[r2SCAN] Mn substituting for Co at the Σ9 (221)[1-10] symmetric tilt grain boundary in fluorite CoSi2, substituting on the most open Co site, one solute atom per 1.27 nm² (remark: not checked against measurements; a lower, rearranged form isn't counted): segregation energy from a substitutional site in bulk CoSi2 (negative if bound) = -0.58 eV